First-principles data

crystal	symmetry	system	method	remark	result
Sn4AuCo(101) slab	P4/mmm, tetragonal	14.8 Å slab	BEEF-vdW	-	workfunction 4.4 eV
SnCd2Cu4SiS2Se6	Cm, monoclinic	-	PET-OMAD-S+D3(BJ) (machine-learned potential)	-	mean atomic volume 21 Å3/atom
B2 cobalt monoaluminide	-	As_Al, dopant: As, 25%	DFT (r2SCAN)	-	D(E) averaged from about 0.4 eV below to about 0.4 eV above EF 0.271 states/eV per atom; spin polarization around the Fermi energy 41.65 %; net μ_spin per cell 2.588 μ_B; maximum local spin moment 0.754 μ_B
Y6ZnSe5	C2/m	(010) surface, 6.1 Å film	DFT (LDA)	-	D(E) averaged from about 0.2 eV below to about 0.2 eV above EF 0.580 states/eV per atom
PdNbSi	Pnma, orthorhombic	substitutional vanadium impurity at the Nb site, dopant: V, 12.5%	hybrid DFT (HSE06)	-	D(E) averaged from about 0.4 eV below to about 0.4 eV above EF 0.416 states/eV per atom
Au2RbCsS4	P4/m, tetragonal	-	DFT (LDA)	doubtful: it includes the strain energy of another functional's geometry	ΔE_mix vs. P4/mbm RbAuS2 and P4/mbm CsAuS2 1.439 meV per atom
CuRh3Ca2Sb4	P-4m2, tetragonal	-	TM	-	D(E) averaged from about 0.4 eV below to about 0.4 eV above EF 0.542 states/eV per atom
CoRuHfSc	F-43m, cubic	-	HISS+SOC	-	computed band gap Eg 0.0 eV
Zr3Te	P4/mmm, tetragonal	Se_Te, 1 out of 8	DFT (r2SCAN)	-	unit-cell parameter a 3.726 angstrom; unit cell dimension c 6.438 angstrom; average distance from the impurity site to the 10 nearest atoms 3.055 angstrom; volume change per atom -0.928 %
AgCu3	P4/nmm	-	DFT (PBEsol)	-	D(E) averaged from about 0.2 eV below to about 0.2 eV above EF 0.294 states/eV per atom
RbBr2Cl	P-1, triclinic	Se_Br (4-fold site), 1 out of 12	hybrid DFT (HSE06)	-	computed highest occupied to lowest unoccupied eigenvalue gap 1.782 eV; net μ_spin per cell 1 μ_B; maximum local spin moment 0.461 μ_B
YCu4Ga	Cmmm	neutral Cu vacancy (6-fold site), 36-atom cell	hybrid DFT (HSE06)	-	D(E) averaged from about 0.4 eV below to about 0.4 eV above EF 0.386 states/eV per atom
Cd2Zn3S5	Cm	-	PBE0-1/3	-	computed largest gap near EF 3.950 eV; computed highest occupied to lowest unoccupied eigenvalue gap 3.950 eV
CuScMg2	I4/mmm, tetragonal	-	DFT (PBEsol)	without LO-TO splitting	top zone-centre optical mode 263 cm⁻¹
K2S2O5	P21/m	neutral O vacancy (site 1 of 3), 36-atom cell	HISS	-	computed largest gap near EF 4.159 eV; computed highest occupied to lowest unoccupied eigenvalue gap 4.159 eV
Y2SiS	I41/amd	(100) surface, 11.2 Å film	DFT (PBEsol)	-	computed band gap Eg 0.0 eV
CaIn2PbBr6	R3	neutral Ca-on-In antisite (site 1 of 2), 30-atom cell, from the pure elements	SevenNet-l3i5 (machine-learned potential)	-	ΔEf -3.0 eV
MoTiSi	Pnma, orthorhombic	Pt_Mo, 1 out of 8	MACE-MPA-0 (machine-learned potential)	-	substitutional energy -0.4 eV
Cu2LiNaRb2As2	Pm, monoclinic	-	AM05	doubtful: it includes the strain energy of another functional's geometry	ΔE_mix vs. P21/m RbNaCuAs and P21/m RbLiCuAs 14.45 meV per atom
PdNbZr2(110) slab	P4/mmm, tetragonal	4.7 Å slab	r2SCAN+SOC	doubtful: it includes the strain energy of another functional's geometry	E_surf 1.7 J/m^2
Ti3VCN3	R3m	(11-20) surface, 7.4 Å film	hybrid DFT (HSE06)	doubtful: it includes the strain energy of another functional's geometry	E_surf 2.9 J/m^2
WTiK2N4	I-4, tetragonal	neutral Vac_N, 40-atom host supercell	DFT (r2SCAN)	-	net μ_spin per cell 1 μ_B; maximum local spin moment 0.159 μ_B
Zr2N2O	I4/mmm	-	DFT (r2SCAN)	doubtful	direction-averaged hole mass mh (harmonic mean) 0.755 m_e
Al2CoTa	P4/mmm, tetragonal	neutral Vac_Co, 32-atom host supercell	MS1	-	D(E) averaged from about 0.4 eV below to about 0.4 eV above EF 0.396 states/eV per atom
Mn2BaC2	I4/mmm, tetragonal	-	DFT (r2SCAN)	-	net spin moment 0.6 μ_B/atom
MnFe2ZnN	P4/mmm	neutral Mn-on-Zn antisite, 30-atom cell	DFT (r2SCAN)	-	average displacement of first-nearest-neighbor atoms away from the defect site 0.005 angstrom; largest displacement of a host atom 0.053 angstrom
YHBr2	R3m, rhombohedral	neutral H_i, 28-atom supercell, referenced to the pure elements	r2SCAN+D3(BJ)	-	ΔEf 2.8 eV
Th2S2SeH2	R-3m	sheet, 2 layers	r2SCAN+rVV10	-	CBM effective mass 0.66 m_e
hcp Fe	P63/mmc	Ti substituting for Fe, 1 in 36	PET-OMat-S (machine-learned potential)	-	substitutional energy -0.1 eV
Al5Ga2P7	R3m, rhombohedral	Se_P (site 5 of 7), 1 out of 21	hybrid DFT (HSE06)	-	computed largest gap near EF 1.853 eV; computed highest occupied to lowest unoccupied eigenvalue gap 0.000 eV
ZrCu2Rb2S4	C2/m, monoclinic	-	DFT (r2SCAN)	-	mean atomic volume 22 Å3/atom
ReOCl4	I4, tetragonal	S_O, 1 out of 5	HISS	-	computed largest gap near EF 2.279 eV; computed highest occupied to lowest unoccupied eigenvalue gap 2.279 eV; net μ_spin per cell 5 μ_B; maximum local spin moment 0.714 μ_B